amorphous HfO2 with 6.7 OH per nm², SiCl4 adsorbed, 1.19 nm² cell, gas at 10 Pa
functional: transition-state theory on optB88-vdW//r2SCAN+rVV10
remark: not checked against measurements; one patch of a glass that a learned potential made
log10(θ) at adsorption-desorption equilibrium for the intact molecule, 250 °C, reactions ignored: -2.5

SiOCH, modeled as methylated amorphous SiO2 with 2.8 Si-CH3 and 1.4 OH per nm², reaction O-H* + NiCp2 → O-Ni(C5H5)* + CpH (NiCp2 = bis(cyclopentadienyl)nickel) at a full inhibitor layer of (dimethylamino)trimethylsilane (bound by SiMe3(NMe2) + H* → SiC3H9* + C2H7N; 0.7 per nm²), supercell area 1.45 nm², p_gas = 10 Pa
functional: transition-state theory on rev-vdW-DF2//r2SCAN+rVV10
remark: not checked against measurements; one patch of a glass that a learned potential made; the slab may have a lower form; with estimated vibrations
log10 of the site-normalised net rate (s⁻¹) at 150 °C, parallel reactions not considered: -9.2
log10 of the site-normalised net rate (s⁻¹) at 250 °C, parallel reactions not considered: -7.5
log10 of the site-normalised net rate (s⁻¹) at 350 °C, parallel reactions not considered: -6.4

clean TiN(100) surface, reaction Mo(cht)(CO)3 → Mo(cht)(CO)2* + CO* (and then CO leaves to the gas; Mo(cht)(CO)3 = tricarbonyl(cycloheptatriene)molybdenum) at a full inhibitor layer of acetylacetone (enol) (bound by Hacac → C5H7O2* + ½ H2; 3.4 per nm²), less one molecule per cell,, A = 1.78 nm² per cell
functional: r2SCAN+rVV10
remark: a spectator ligand has slipped on or left its metal
length of the reacting Mo–C bond in the transition-state structure: 2.65 Å
length of the reacting Mo–Ti bond in the transition-state structure: 3.13 Å
length of the reacting C–Ti bond in the transition-state structure: 2.35 Å

clean (100) facet of Cu, reaction Ru(EtCp)2 → C14H17Ru* + H* (by C-H scission; Ru(EtCp)2 = bis(ethylcyclopentadienyl)ruthenium) at a full inhibitor layer of butanethiol (bound by BuSH → C4H9S* + ½ H2; 5.9 per nm²), A = 1.01 nm² per cell
functional: rev-vdW-DF2//r2SCAN+rVV10
remark: not checked against measurements; a surface atom is drawn up, over an unknown barrier; crowded by its periodic images; from a constrained structure, not a true saddle; its electronic state is in doubt
energy barrier with respect to the adsorbed state: 4.45 eV

clean (0001) facet of Ru, reaction Ru(tmm)(CO)3 → C7H5O3Ru* + H* (by C-H scission; Ru(tmm)(CO)3 = tricarbonyl(trimethylenemethane)ruthenium) at a full inhibitor layer of 1-octanethiol (bound by OctSH → C8H17S* + ½ H2; 5.7 per nm²), less one molecule per cell,, supercell area 1.57 nm², p_gas = 10 Pa
functional: transition-state theory on r2SCAN+rVV10
remark: not checked against measurements; a higher saddle may lie on the way; assumes that the H is carried off; from a constrained structure, not a true saddle; the inhibitors move aside, over an unknown barrier; the reference layer relaxed to a lower form; the top may be a constrained point on the way into the layer; with estimated vibrations
log10 of the site-normalised net rate (s⁻¹) at 150 °C, parallel reactions not considered: -16.1
log10 of the site-normalised net rate (s⁻¹) at 250 °C, parallel reactions not considered: -13.4
log10 of the site-normalised net rate (s⁻¹) at 350 °C, parallel reactions not considered: -11.5

clean (110) facet of W, reaction MoCl5 → MoCl4* + Cl* at a full inhibitor layer of phenylphosphonic acid (bound by PhPO3H2 → PC6H6O3* + ½ H2; 2.0 per nm²), supercell area 1.48 nm², p_gas = 10 Pa
functional: transition-state theory on rev-vdW-DF2//r2SCAN+rVV10
remark: not checked against measurements; from a constrained structure, not a true saddle; the adsorbed precursor is ionized, so this holds only at about one per cell; with estimated vibrations
log10 of the site-normalised net rate (s⁻¹) at 250 °C, parallel reactions not considered: -13.9
log10 of the site-normalised net rate (s⁻¹) at 400 °C, parallel reactions not considered: -8.3
log10 of the site-normalised net rate (s⁻¹) at 550 °C, parallel reactions not considered: -5.0